Relaxed structures from a DFT study of these cases:
- the reaction Fe* + pyridine(g) → Fe(py)* (py = pyridine) at a top Fe atom (originally bonded to 5 Cl) on FeCl2(10-14)
- the reaction Fe(py)* + 2 Cl* → Fe vacancy + FeCl2(py)(g) (py = pyridine) at a top Fe atom (originally bonded to 5 Cl) on FeCl2(10-14)
- the reaction Fe* + 2 Cl* → Fe vacancy + FeCl2(g) at a top Fe atom (originally bonded to 5 Cl) on FeCl2(10-14)
- the reaction Fe* + 2 Cl* + pyridine(g) → Fe vacancy + FeCl2(py)(g) (py = pyridine) at a top Fe atom (originally bonded to 5 Cl) on FeCl2(10-14)
- the etch reaction FeCl2(s) + pyridine(g) → FeCl2(py)(g) (py = pyridine) of bulk FeCl2 (C2/m)
- a top Fe atom (originally bonded to 5 Cl) carrying 1 py (py = pyridine) on FeCl2(10-14)

They can include metastable forms and reference structures, such as a clean host or a free molecule. Learned potentials proposed many of the starting structures, and made any amorphous part.

A slab (C5Cl48Fe24H5N, net moment 96 μB), relaxed in r2SCAN+rVV10 with the first 18 atoms held:
83
Lattice="12.7054 0 0 4.7494 11.7843 0 0 0 27.5" pbc="T T F"
Cl 12.694 0.236 6
Cl 2.897 2.197 6.006
Cl 5.807 4.163 6.002
Cl 8.714 6.128 6.001
Cl 11.624 8.093 6
Cl 14.535 10.052 6.007
Cl 7.803 0.85 6.391
Cl 10.709 2.814 6.392
Cl 13.62 4.779 6.391
Cl 3.822 6.742 6.392
Cl 6.731 8.708 6.392
Cl 9.64 10.672 6.392
Fe 10.369 0.434 6.54
Fe 13.275 2.403 6.539
Fe 3.48 4.364 6.538
Fe 6.388 6.33 6.539
Fe 9.296 8.295 6.538
Fe 12.207 10.258 6.539
Cl 10.178 0.483 8.924
Fe 7.79 0.959 8.863
Cl 5.409 1.41 8.885
Cl 13.08 2.443 8.924
Fe 10.698 2.92 8.865
Cl 8.317 3.375 8.896
Cl 3.283 4.42 8.92
Fe 13.604 4.884 8.864
Cl 11.222 5.336 8.898
Cl 6.183 6.379 8.92
Fe 3.8 6.864 8.863
Cl 14.124 7.302 8.901
Cl 9.101 8.341 8.918
Fe 6.713 8.814 8.878
Cl 4.338 9.285 8.91
Cl 12.018 10.303 8.917
Fe 9.633 10.777 8.854
Cl 7.237 11.23 8.92
Cl 2.909 1.876 11.318
Cl 5.805 3.827 11.341
Cl 8.701 5.784 11.349
Cl 14.519 9.707 11.338
Cl 9.652 10.838 11.342
Cl 7.787 1.021 11.358
Fe 5.344 1.431 11.385
Cl 10.693 2.982 11.363
Fe 8.258 3.392 11.391
Cl 13.598 4.949 11.362
Fe 11.161 5.352 11.393
Cl 3.799 6.923 11.362
Fe 14.062 7.328 11.403
Cl 11.597 7.744 11.352
Cl 6.72 8.853 11.37
Fe 4.295 9.299 11.401
Fe 7.206 11.256 11.405
Cl 4.763 11.668 11.538
Fe 2.917 2.013 13.697
Fe 5.819 4.004 13.723
Fe 8.727 5.963 13.727
Fe 11.628 7.93 13.731
Fe 14.52 9.931 13.709
Cl 7.258 11.295 13.827
Cl 5.284 1.503 13.865
Cl 8.164 3.452 13.876
Cl 11.061 5.4 13.879
Cl 13.95 7.363 13.877
Cl 4.121 9.262 13.895
Fe 4.793 11.755 14.068
Cl 10.409 0.371 14.165
Cl 13.407 2.321 14.242
Cl 3.594 4.265 14.27
Cl 6.505 6.239 14.31
Cl 9.403 8.189 14.318
Cl 12.292 10.16 14.289
H 6.184 9.71 15.899
N 5.061 11.424 16.149
H 11.914 1.327 16.575
C 5.737 10.371 16.631
C 12.444 0.49 17.013
C 5.864 10.132 17.988
H 6.421 9.269 18.327
C 12.525 0.317 18.383
C 5.269 11.012 18.881
H 12.046 1.03 19.041
H 5.353 10.852 19.949

A slab (C5Cl48Fe24H5N, net moment 96 μB), relaxed in r2SCAN+rVV10 with the first 18 atoms held:
83
Lattice="12.7054 0 0 4.7494 11.7843 0 0 0 27.5" pbc="T T F"
Cl 12.694 0.236 6
Cl 2.897 2.197 6.006
Cl 5.807 4.163 6.002
Cl 8.714 6.128 6.001
Cl 11.624 8.093 6
Cl 14.535 10.052 6.007
Cl 7.803 0.85 6.391
Cl 10.709 2.814 6.392
Cl 13.62 4.779 6.391
Cl 3.822 6.742 6.392
Cl 6.731 8.708 6.392
Cl 9.64 10.672 6.392
Fe 10.369 0.434 6.54
Fe 13.275 2.403 6.539
Fe 3.48 4.364 6.538
Fe 6.388 6.33 6.539
Fe 9.296 8.295 6.538
Fe 12.207 10.258 6.539
Cl 10.177 0.484 8.924
Fe 7.789 0.962 8.865
Cl 5.41 1.41 8.883
Cl 13.079 2.444 8.924
Fe 10.697 2.921 8.865
Cl 8.315 3.377 8.897
Cl 3.282 4.421 8.92
Fe 13.602 4.886 8.865
Cl 11.22 5.337 8.899
Cl 6.18 6.38 8.92
Fe 3.797 6.865 8.864
Cl 14.124 7.303 8.903
Cl 9.1 8.343 8.917
Fe 6.711 8.815 8.881
Cl 4.335 9.287 8.902
Cl 12.02 10.304 8.917
Fe 9.637 10.777 8.851
Cl 7.235 11.23 8.926
Cl 2.912 1.88 11.312
Cl 5.802 3.825 11.343
Cl 8.698 5.787 11.349
Cl 11.593 7.745 11.347
Cl 14.519 9.708 11.336
Cl 9.653 10.84 11.34
Cl 7.787 1.024 11.359
Fe 5.341 1.43 11.385
Cl 10.691 2.983 11.363
Fe 8.258 3.394 11.391
Cl 13.597 4.951 11.364
Fe 11.158 5.354 11.396
Cl 3.797 6.922 11.364
Fe 14.057 7.329 11.41
Cl 6.717 8.853 11.369
Fe 4.296 9.292 11.383
Fe 7.203 11.259 11.41
Cl 4.75 11.668 11.543
Fe 2.939 2.016 13.689
Fe 5.818 4.017 13.725
Fe 8.729 5.971 13.727
Fe 11.631 7.938 13.723
Fe 14.512 10.008 13.704
Cl 7.27 11.306 13.821
Cl 5.296 1.508 13.868
Cl 8.162 3.462 13.876
Cl 11.06 5.4 13.876
Cl 13.942 7.382 13.878
Cl 4.11 9.28 13.877
Fe 4.794 11.75 14.065
Cl 13.4 2.3 14.183
Cl 10.393 0.397 14.255
Cl 3.593 4.264 14.282
Cl 6.503 6.25 14.309
Cl 9.408 8.191 14.33
Cl 12.273 10.183 14.252
H 6.137 9.65 15.857
N 5.038 11.374 16.142
H 11.913 1.283 16.597
C 5.742 10.33 16.602
C 12.479 0.462 17.019
C 5.961 10.125 17.952
H 6.536 9.267 18.274
C 12.657 0.326 18.385
C 5.432 11.031 18.861
H 12.225 1.056 19.056
H 5.587 10.897 19.924

A slab (C5Cl48Fe24H5N, net moment 96 μB), relaxed in r2SCAN+rVV10 with the first 18 atoms held:
83
Lattice="12.7054 0 0 4.7494 11.7843 0 0 0 27.5" pbc="T T F"
Cl 12.694 0.236 6
Cl 2.897 2.197 6.006
Cl 5.807 4.163 6.002
Cl 8.714 6.128 6.001
Cl 11.624 8.093 6
Cl 14.535 10.052 6.007
Cl 7.803 0.85 6.391
Cl 10.709 2.814 6.392
Cl 13.62 4.779 6.391
Cl 3.822 6.742 6.392
Cl 6.731 8.708 6.392
Cl 9.64 10.672 6.392
Fe 10.369 0.434 6.54
Fe 13.275 2.403 6.539
Fe 3.48 4.364 6.538
Fe 6.388 6.33 6.539
Fe 9.296 8.295 6.538
Fe 12.207 10.258 6.539
Cl 10.176 0.483 8.924
Fe 7.789 0.959 8.862
Cl 5.408 1.409 8.883
Cl 13.08 2.443 8.923
Fe 10.698 2.92 8.865
Cl 8.316 3.374 8.896
Cl 3.285 4.423 8.92
Fe 13.605 4.883 8.861
Cl 11.223 5.336 8.896
Cl 6.185 6.38 8.92
Fe 3.803 6.869 8.863
Cl 14.126 7.302 8.893
Cl 9.099 8.342 8.919
Fe 6.711 8.815 8.88
Cl 4.34 9.286 8.914
Cl 12.012 10.304 8.919
Fe 9.627 10.778 8.856
Cl 7.234 11.229 8.924
Cl 2.903 1.871 11.299
Cl 5.802 3.825 11.336
Cl 8.704 5.784 11.342
Cl 11.604 7.746 11.344
Cl 14.52 9.71 11.315
Cl 7.783 1.021 11.358
Fe 5.339 1.429 11.38
Cl 10.693 2.983 11.362
Fe 8.258 3.394 11.392
Cl 13.602 4.949 11.358
Fe 11.164 5.354 11.39
Cl 3.803 6.94 11.365
Fe 14.065 7.327 11.392
Cl 6.718 8.854 11.377
Fe 4.298 9.322 11.416
Cl 9.637 10.84 11.351
Fe 7.186 11.255 11.417
Cl 4.756 11.675 11.539
Fe 2.916 2.067 13.663
Fe 5.831 4.017 13.715
Fe 8.733 5.976 13.721
Fe 11.634 7.93 13.723
Fe 14.527 9.913 13.672
Cl 7.215 11.308 13.849
Cl 5.264 1.509 13.863
Cl 8.167 3.453 13.875
Cl 11.066 5.406 13.874
Cl 13.962 7.362 13.865
Cl 4.13 9.285 13.927
Cl 10.404 0.368 14.15
Fe 4.779 11.78 14.129
Cl 13.414 2.356 14.213
Cl 3.606 4.289 14.276
Cl 6.51 6.25 14.282
Cl 9.412 8.205 14.286
Cl 12.314 10.155 14.3
N 5.001 11.563 16.245
H 2.025 0.827 16.305
H 15.947 10.501 16.391
C 1.295 0.3 16.906
C 16.777 10.906 16.954
C 1.447 0.187 18.276
C 16.852 10.751 18.326
H 2.311 0.628 18.755
H 16.072 10.211 18.845
C 5.231 11.291 19.003
H 5.321 11.184 20.077
